DFT results

In4MgPd2Sr [Immm] by HSE (remark: without LO-TO splitting) → highest zone-center phonon frequency 326 cm-1
MgMo2O4 [Fd-3m], at 9 GPa by HSE (remark: without LO-TO splitting) → highest zone-center phonon frequency 812 cm-1